We ran MACE-MPA-0 (machine-learned potential) on monoclinic Ga2Ag2SeTe3 (C2) and found that its bulk elastic modulus is 39 GPa.

When monoclinic Zn2Cu4SiGeSe6Te2 (Pm) is calculated with r²SCAN, the atomic volume is 23 A^3/atom.